Q: What does r2SCAN give for orthorhombic FeCsSe2 in Ima2?
A: The maximum altermagnetic splitting ΔE_max is 0.47 eV, the avg. altermagnetic splitting ΔE_avg is 0.066 eV and the energy of the lowest non-altermagnetic order relative to the lowest altermagnetic order is 85.6 meV per magnetic atom.

Q: What does r2SCAN give for cubic WTl2NaF6 in Fm-3m?
A: The ΔEf is -2.32 eV/atom.

Q: What does r2SCAN+U give for inverse spinel Fe2NiO4 in Imma?
A: The magnetic moment is 1.14 μB/atom.
As measured, Fe2NiO4 (inverse spinel, Fd-3m) has a saturation moment per atom of 0.343 μB (0 K).

Q: What does r2SCAN+rVV10 give for rhombohedral Au3TeBr in R3m?
A: The ΔEf is 0.10 eV/atom.

Q: What does r2SCAN+U give for monoclinic FeTlF4 in P2_1/m?
A: The calculated smallest direct band-gap energy Eg,dir is 2.94 eV.

Q: What does r2SCAN+D4 give for orthorhombic SO2Cl2 in Fdd2?
A: The ΔEf is -0.85 eV/atom.

Q: What does r2SCAN give for rhombohedral Pa2O5 in R-3m?
A: The mass per unit volume is 9.46 g/cc and the cohesion energy is 7.70 eV/atom.
Measurements on Pa2O5 (cubic fluorite-related, Fm-3m) find a density of 11.14 g/cm³.

Q: What does r2SCANh give for cubic AlAuHf in F-43m?
A: The calculated smallest direct band-gap energy Eg,dir is 1.38 eV and the mass per unit volume is 10.99 g/cc.

Q: What does r2SCAN give for Na9Au2Sb4 in R-3m?
A: The magnetic moment is 0.00 μB/atom.

Task: estimate the r2SCAN result for orthorhombic NiCuNa4S4 in I222.
Answer: magnetic moment 0.00 μB/atom

Q: What does PBE give for L12 GaFe3?
A: The ΔEf is -0.13 eV/atom.

Q: What does PBE give for tetragonal NiCoMnAs in P4/nmm?
A: The highest magnetic moment on any atom is 3.38 μ_B, the μ_0M_s is 1.24 T, the spin polarization ratio at the Fermi energy (absolute value) is 15 % and the energy of the lowest non-ferromagnetic order relative to the ferromagnetic state is 18 meV per magnetic atom.

Task: estimate the r2SCAN result for monoclinic CaP2N4 in P2_1.
Answer: magnetic moment 0.00 μB/atom

Task: estimate the PBE result for tetragonal ZnSb2O6 in P4_2/mnm.
Answer: mass per unit volume 6.32 g/cc, decomposition energy ΔEd (compound minus competing phases) -107 meV atom⁻¹ and cohesion energy 4.16 eV/atom
Measurements on it find a density of 6.64 g/cm³ (ordonezite).

Task: estimate the r2SCAN result for hexagonal BiAu2K in P6_3/mmc.
Answer: ΔEf -0.19 eV/atom

Q: What does r2SCAN give for cubic Cr4GeS8 in F-43m?
A: The mass per unit volume is 3.63 g/cc, the decomposition energy ΔEd (compound minus competing phases) is 20 meV atom⁻¹ and the cohesion energy is 4.06 eV/atom.

Q: What does r2SCAN give for orthorhombic VLaO2N in Pna2_1?
A: The mass per unit volume is 6.47 g/cc and the cohesion energy is 6.45 eV/atom.

Task: estimate the r2SCAN result for batisite (Ti2BaNa2Si4O14) in Ima2.
Answer: mass per unit volume 3.48 g/cc, decomposition energy ΔEd (compound minus competing phases) 15 meV atom⁻¹ and cohesion energy 6.18 eV/atom
As measured, it has a density of 3.432 g/cm³ (batisite).

Q: What does r2SCAN+U+rVV10 give for orthorhombic MnLiO2 in Cmc2_1?
A: The decomposition energy ΔEd (compound minus competing phases) is 50 meV atom⁻¹.

Task: estimate the PBE result for orthorhombic WYB2 in Pnma.
Answer: ΔEf -0.42 eV/atom

Task: estimate the HSEsol result for orthorhombic NaK3S2 in Ibam.
Answer: calculated smallest direct band-gap energy Eg,dir 3.30 eV, mass per unit volume 1.88 g/cc and decomposition energy ΔEd (compound minus competing phases) 36 meV atom⁻¹

Q: What does GW (G0W0 from r2SCAN) give for orthorhombic SiO2 in Cmc2_1 (start: r²SCAN)?
A: The calculated band-gap energy is 9.88 eV.
As measured, SiO2 (amorphous) has a band gap of 8.9 eV (approximate).

Q: What does r2SCAN+rVV10 give for simple cubic As?
A: The ΔEf is 0.13 eV/atom.
When As (γ, yellow) is measured, the formation enthalpy is 3.53 kcal/mol, or 0.153 eV/atom (298 K, relative to α gray As).

Q: What does r2SCAN linear response give for orthorhombic Co2MnHfH in Immm (transition: Curie)?
A: The Weiss temperature from linear-response exchange parameters is 1084 K, the magnon band width W_mag (linear-response method) is 800 meV and the spin wave stiffness coefficient calculated by the linear-response method is 530 meV Å².

Q: What does r2SCAN give for hexagonal NbC in P6_3/mmc?
A: The ΔEf is -0.26 eV/atom.
When NbC (B1, Fm-3m) is measured, the formation enthalpy is -33.7 kcal/mol (298 K).

Task: estimate the r2SCAN result for cubic ScZnRbF6 in F-43m.
Answer: ΔEf -3.44 eV/atom

Task: estimate the PBE result for CsWF7 in R3m.
Answer: mass per unit volume 4.22 g/cc, decomposition energy ΔEd (compound minus competing phases) -103 meV atom⁻¹ and cohesion energy 4.72 eV/atom

Q: What does r2SCAN+rVV10 give for hexagonal Ni2La2I in P6_3/mmc?
A: The calculated band-gap energy is 0.00 eV.

Q: What does r2SCAN+D4 give for monoclinic IOCl5 in Cm?
A: The volume per atom is 33.5 Å3/atom.

Q: What does r2SCAN give for monoclinic MnLiF4 in P2_1/c?
A: The maximum altermagnetic splitting ΔE_max is 0.16 eV, the avg. altermagnetic splitting ΔE_avg is 0.056 eV and the energy of the lowest non-altermagnetic order relative to the lowest altermagnetic order is -0.1 meV per magnetic atom.

Task: estimate the r2SCAN result for tetragonal Sn4IrNa in I4/mcm.
Answer: mass per unit volume 7.75 g/cc, cohesion energy 3.72 eV/atom and electronic density of states at the Fermi level N(EF) 0.22 per eV per atom

Q: What does r2SCAN give for BaMn4SiSb2 in P4/mmm?
A: The highest magnetic moment on any atom is 3.97 μ_B, the μ_0M_s is 0.00 T and the energy of the lowest non-ferromagnetic order relative to the ferromagnetic state is -260.3 meV per magnetic atom.